Computed values

Q: What does r²SCAN+U+rVV10 give for FeCuCl4 (space group P-42c)?
A: The maximum integrated spin magnetization within an atomic sphere is 3.83 Bohr magnetons and the stabilization energy of the best altermagnetic state over the best competing magnetic state is -1.7 meV per magnetic atom.

Task: estimate the r²SCAN+U+rVV10 result for SnMn2Cl6 (space group P-31m).
Answer: calculated min. direct gap 3.48 eV and calculated band gap with SOC 3.30 eV